* Ti4InBiN2 [P-6m2]: HISS density of states within about 0.4 eV of the Fermi level 0.425 states/eV per atom
* delafossite CoPdO<sub>2</sub>, Ga at the Pd position, 1 in every 7 substituted: vdW-DF2 density of states within about 0.4 eV of the Fermi level 0.304 states/eV per atom
* ordered Ta<sub>1.5</sub>Nb<sub>0.5</sub>CN [P-6m2, no. 187], neutral antisite Ta on the Nb sublattice, 32-atom simulation cell, with respect to the elemental phases: DFT (PBEsol) formation energy -0.09 eV
* CoNdSb<sub>2</sub> [P4/nmm, no. 129]: DFT (PBEsol) (remark: doubtful: the cells may be in different spin or electronic states, so their differences needn't come from the stated change) net magnetic moment 1.02 μB/atom
* DyY<sub>3</sub>Ni<sub>2</sub>Ge<sub>6</sub> [No. 191]: DFT (PBEsol) density of states within about 0.4 eV of the Fermi level 0.829 states/eV per atom, spin polarisation near the Fermi level -52.43 %, largest spin moment on one atom 4.598 μB
* IrY<sub>4</sub>Mg<sub>3</sub> [P4/mmm, no. 123], neutral antisite Y on the Ir sublattice, 32-atom simulation cell, with respect to the elemental phases: DFT (PBEsol) formation energy 2.52 eV
* Ga<sub>2</sub>ZnV [I-4m2, no. 119], (100)-oriented surface, thickness t = 7.3 Å: DFT (PBEsol) mean distance to the nearest neighbour 2.539 Å, distance between the film's outermost nuclei 5.945 Å, shortest distance between two atoms 2.517 Å
* Mn2PtNi9 [P-3m1], (0001) surface, 6.1 Å film: DFT (PBEsol) mean distance to the nearest neighbour 2.482 Å, distance between the film's outermost nuclei 4.264 Å, shortest distance between two atoms 2.472 Å
* NiIrTiSc [F-43m, no. 216]: DFT (r2SCAN) lattice constant a 6.235 Å, density 9.420 g/cm³, mean distance to the nearest neighbour 2.700 Å, shortest distance between two atoms 2.700 Å
* Y2ScGa2 [P4/mbm], Sn substituting for Ga, 1 in 12: DFT (PBEsol) density of states within about 0.4 eV of the Fermi level 0.969 states/eV per atom
* Mn<sub>2</sub>TaTi<sub>3</sub>, thin film exposing the (101) face, around 11 Å in thickness, indices relative to the ordered structure's axes, outermost Mn exchanged for Re: DFT-LDA density of states within about 0.2 eV of the Fermi level 0.924 states/eV per atom
* Hf2ZrCo4Si4 [Immm], neutral H interstitial, 33-atom cell: vdW-DF-cx density of states within about 0.4 eV of the Fermi level 0.636 states/eV per atom
* InGe<sub>3</sub> [I4/mmm, no. 139]: DFT (PBEsol) volume 20.0 Å³/atom
* CoTaZrSi<sub>2</sub> [I-4m2, no. 119], Zn at the Co position, 1 in every 5 substituted: DFT (PBEsol) density of states within about 0.4 eV of the Fermi level 0.776 states/eV per atom, spin polarisation near the Fermi level -2.03 %, net spin moment of the cell 5.88 μB, largest spin moment on one atom 1.004 μB
* TaZrAlO<sub>6</sub> [P4<sub>2</sub>nm, no. 102], (100)-oriented surface, thickness t = 9.3 Å: r2SCAN+D3(BJ)-ATM calculated band gap 3.63 eV
* AuPd<sub>5</sub>Mg<sub>2</sub>Ca<sub>4</sub>As<sub>8</sub> [Amm2, no. 38], closely spaced impurity pair: TM (remark: doubtful: it includes the strain energy of another functional's geometry) interaction energy of the pair (negative for attraction) 0.011 eV